| formula | symmetry | system | functional | remark | result |
|---|---|---|---|---|---|
| 4H-SiC | P63mc | Cl on C's site next to Ga on Si's site, 4H polytype, charge -2, on the C site with 4 Si at 1.88 to 1.90 Å and the Si site with 4 C at 1.88 to 1.89 Å, atom: Si with 3 C at 1.85 to 1.86 Å and 3 Si at 2.48 to 2.49 Å, 2.6 Å from the defect | r²SCAN | - | ground-state Bader charge of Si 1.90 e; shift in the QTAIM atomic charge of Si from its value in the defect-free crystal -0.86 e |
| low-density amorphous InGaZnO₄ (5.53 g/cm³) | - | Ga atom (with a share of the trapped electrons; neighbours O at 1.87, 1.91 and 1.92 Å; nearest metal Zn at 2.49 Å; 1.89 Å from the defect) at an O vacancy holding one H (charge -1; as H on metal; the missing O was bonded to 1 Ga and 2 Zn; nearest metals Zn at 1.2 Å, Zn at 1.8 Å, Ga at 1.9 Å, Zn at 3.3 Å and Ga at 3.8 Å) | HSE06 on r2SCAN geometries | such values missed their lab check; a learned potential made the glass; it may ionize in a larger cell; metals trap two of the electrons, and in HSE06 such forms are almost never as stable as charge +1 | ⁷¹Ga quadrupole coupling C_Q (eQV_zz/h) -21.3 MHz; EFG tensor asymmetry 0.21 |
| the gas-phase dissociative electron attachment e⁻ + MnCp(C2Me2)(CO) → Mn(C2Me2)(CO) + Cp⁻ | - | C2Me2: 2-butyne | PBE0-D3(BJ)//ωB97X-D3(BJ) | not checked against measurements; a ground state's spin is unsure | thermodynamic threshold energy at 0 K 1.42 eV |
| amorphous 3:2:1 indium-gallium-zinc oxide | - | O atom (bonded to 2 In, 1 Ga and 1 Zn at 1.96 to 2.32 Å), defect-free, quenched sample 8 | LAK on r2SCAN geometries | such values missed their lab check; a learned potential made the glass | NQCC C_Q for ¹⁷O -2.39 MHz |
| am-Al₂O₃ with a surface OH concentration of 7.2 per nm² | - | C atom (bonded to 2 H, O and C; one of 4 alike) of intact adsorbed Si(OEt)4, coverage 0.45 per nm² | r2SCAN ΔSCF on r2SCAN+rVV10 geometries | its lab check passed, but had no case like this; one small patch, and a learned potential made the glass; the surface is metastable, as it has a lower form | C 1s core ionization energy (relative to the vacuum level of the surface with no adsorbate, calibrated using one experimental peak) 292.09 eV |
| β-Ga₂O₃ | C2/m | Be(Ga)–Va(Ga) pair, charge -1, spin 1/2, on the Ga site with 4 O at a mean 1.84 Å and the Ga site with 6 O at a mean 2.00 Å, about C1 symmetry, nucleus: Ga with 6 O at 1.89 to 2.20 Å, 2.2 Å from the atom with the most spin | HSE06 | this charge is never the stable one; the ground state is unsure | ⁶⁹Ga quadrupolar coupling constant CQ 14.9 MHz; asymmetry parameter of the electric-field-gradient (EFG) tensor 0.40; N↑ − N↓ in the atom's Voronoi cell 0.000 electrons; s contribution to the site's PAW-sphere spin magnetisation -0.001 electrons; site-projected net spin of p character (PAW sphere) -0.001 electrons; Nd↑ − Nd↓ in the atom's PAW sphere 0.001 electrons |
| α-In₂Se₃-structured Ga₂Te₃ single layer | - | in a form that is polar, but stacked as AbBaC, on its own relaxed lattice | r2SCAN+rVV10 | not checked against measurements; the gap closes away from the polar form, so it's sensitive to the k-mesh; the polar form is unstable | E − E_polar 13.38 meV per 5-atom cell |
| amorphous 2:1:1 indium-gallium-zinc oxide | - | 99 O atoms, defect-free, quenched sample 8 | r2SCAN with semicore states | such values missed their lab check; a learned potential made the glass | mean absolute ¹⁷O quadrupolar coupling constant C_Q over all sites 3.18 MHz; mean abs(C_Q) of ¹⁷O (31 sites, O–metal CN = 3) 4.61 MHz; mean abs(C_Q) of ¹⁷O (66 sites, O–metal CN = 4) 2.51 MHz |